DFT results

formula & symmetry & case & theory & electron work function [eV] \\
\hline
LaMo6Se4S4 & P1 & (001) surface, ending in La over Se and MoS & DFT (r2SCAN) & 1.86 \\